formula	symmetry	system	functional	remark	surface energy [J/m²]
Co5Ni	P-62m, hexagonal	(10-10)-oriented surface, 14.8 Å thick film	PET-OMat-S (machine-learned potential)	-	2.6
MgCu3Ga2	P63/mmc	(10-10) surface, 10.8 Å film	GGA-PBEsol	-	1.4
Rh3In	I4/mmm	(100) surface, 7.9 Å film	rev-vdW-DF2	doubtful: it includes the strain energy of another functional's geometry	2.1
Zr2NiS4	Cm	(010) surface, 9.1 Å film	r²SCAN+rVV10	-	1.2
Fe4Co3	I4/mmm, tetragonal	(100)-oriented surface, 4.2 Å thick film	GGA-PBEsol	-	3.1
LaCuRhGe2	I-4m2, tetragonal	(100)-oriented surface, 6.3 Å thick film	PET-OMAD-S (machine-learned potential)	-	1.2
La2Ni3Si2	C2/m, monoclinic	(100)-oriented surface, 9.5 Å thick film	PET-OMat-S (machine-learned potential)	-	1.0
W2Mo8Cr	C2/m	(001) surface, 13.4 Å film	HSE	doubtful: it includes the strain energy of another functional's geometry	3.9
Ag5Zn2Ga4	C2/m, monoclinic	(110)-oriented surface, 9.0 Å thick film	SevenNet-l3i5 (machine-learned potential)	-	0.5
CaNbO3	R3c, rhombohedral	(11-20)-oriented surface, 11.1 Å thick film	MACE-MPA-0 (machine-learned potential)	-	1.0
GdPt2Si2	P4/nmm	(100) surface, 4.2 Å film	HSE	doubtful: it includes the strain energy of another functional's geometry	1.5
YNb2B6	P6/mmm, hexagonal	(10-10)-oriented surface, 18.8 Å thick film	PET-OMat-S (machine-learned potential)	-	3.5
SnGe2SeTe2	Cm, monoclinic	(010)-oriented surface, 6.3 Å thick film	LAK	doubtful: it includes the strain energy of another functional's geometry	0.2
Ag9Cu	P4/m	(110) surface, 13.5 Å film	PET-MAD-S 1.6 (machine-learned potential)	-	1.2
BaPtNiAl5	Imm2, orthorhombic	(010)-oriented surface, 14.4 Å thick film	SOGGA	doubtful: it includes the strain energy of another functional's geometry	1.4
rhombohedral Ni3Se2	R32	(10-10) surface, 5.1 Å film	LDA	doubtful: it includes the strain energy of another functional's geometry	1.2
Ga3PAs2	Cmc2_1, orthorhombic	(010)-oriented surface, 10.2 Å thick film	r²SCAN+SOC	doubtful: it includes the strain energy of another functional's geometry	0.6
NbRh5	Cmmm, orthorhombic	(100)-oriented surface, 7.7 Å thick film	GGA-PBEsol	-	3.0
HfZr3Sb2P2	P3m1, trigonal	(11-20)-oriented surface, 9.5 Å thick film	HSEsol	doubtful: it includes the strain energy of another functional's geometry	1.8
potassium manganese trichloride	P4/mbm, tetragonal	(100)-oriented surface, 6.9 Å thick film	BLYP	not the ground state; doubtful: it includes the strain energy of another functional's geometry	0.1
ZrTi6Sb6	P6/mmm, hexagonal	(10-11)-oriented surface, 8.6 Å thick film	r²SCAN	-	1.1
AcCuF6	R-3m, rhombohedral	(11-20)-oriented surface, 3.6 Å thick film	GGA-PBEsol	-	0.4
Fe6Co2N	I4/mmm	(101) surface, 12.3 Å film	MACE-MPA-0 (machine-learned potential)	-	2.5
LaAu2ZnGa2	P-3m1	(11-20) surface, 8.8 Å film	r²SCAN	-	1.0